InBNSb (space group P3m1), biaxially strained by +0.75% in the (11$\bar{2}$0) plane
functional: GGA-PBEsol
lattice constant a: 3.615 Å
lattice parameter c: 6.158 Å
density ρ: 6.265 g/cm3
mean nearest-neighbor separation: 1.897 Å
shortest Sb–neighbor distance in the first coordination shell: 2.302 Å
maximum distance from Sb to its first-shell neighbors: 2.303 Å

InAlO$_{3}$ (space group R32)
functional: GGA-PBEsol
lattice constant a: 5.184 Å
lattice parameter c: 13.59 Å
density ρ: 5.977 g/cm3
mean nearest-neighbor separation: 1.972 Å